Simulation summary

Q: What does MACE-MPA-0 (machine-learned potential) give for GdNi [Cmcm] (-3.6% uniaxial strain along [001])?
A: The energy relative to the unstrained cell is 2.960 meV/atom and the uniaxial stress, positive in tension is -1.240 GPa.

Task: estimate the DFT-PBEsol result for wurtzite gallium mononitride (+3% biaxial strain in the (11-20) plane).
Answer: energy relative to the unstrained cell 22.52 meV/atom